BaPdGe3, (100) film, about 9 Å thick, with Pt for the outermost Pd | HSE06 | theoretical E_g 0.00 eV
WTaS₂Se₂ (R3m, No. 160), Te(Se) center (next to 3 W), 1 in every 8 substituted | r2SCAN (remark: doubtful: the average over energy may be far from the value at the Fermi level itself, and can even change the other way) | DOS within ~0.4 eV of E_F 0.336 states/eV per atom
RuV₂Si₂ (P4/mbm, No. 127) | WC | DOS within ~0.4 eV of E_F 0.957 states/eV per atom
LaMoO4 (C2/c) | HSE06 (remark: doubtful) | theoretical E_g 1.03 eV
Bi₂Ba₅O₂(010) (C2/m, No. 12), d_slab = 5.5 Å | r2SCAN | E_vac − E_VBM 1.98 eV
AlKS₂ (C2/c, No. 15) | PBEsol | strong-absorption onset (α = 10 μm⁻¹) 4.423 eV | power reflection coefficient at 589 nm 13.28 % | n(589 nm) 2.147 | 589 nm extinction coefficient 0.000 | n(193 nm) 2.549 | 193 nm extinction coefficient 1.400
ZrTe5 (Cmcm), Co substituting for Zr, 1 in 6 | rVV10 (remark: doubtful) | substitution energy 4.35 eV
strontium tellurate(001) (P2/c, No. 13), d_slab = 10.6 Å | PBEsol+D3(BJ) | E_vac − E_VBM 6.07 eV
YZr5In6 (Immm), (001) surface, 20.0 Å film | HSE06 | DOS within ~0.2 eV of E_F 0.614 states/eV per atom
In₆Au₅Sb₄ (P1, No. 1), Pb(In) center (site 5 of 6), 1 in every 12 substituted | r2SCAN | DOS within ~0.4 eV of E_F 0.356 states/eV per atom
RuTa₂ (P3̄m1, No. 164), Os(Ru) center, 1 in every 12 substituted | r2SCAN+SOC (remark: doubtful: it includes the strain energy of another functional's geometry) | substitution energy -0.13 eV
Zn₂Pt₂Ru₅Cu (C2, No. 5) | r2SCAN | mean bond length at the Cu site for 12-fold coordination 2.691 Å | mean bond length at the Ru site for 12-fold coordination 2.689 Å